Calculated properties

Formula	Symmetry	Method	θD from the mean sound velocity [K]
Ta2TiB4	No. 71	DFT-PBEsol	715.5
ordered CsLaS0.5Se1.5	No. 156	DFT-PBEsol	200.4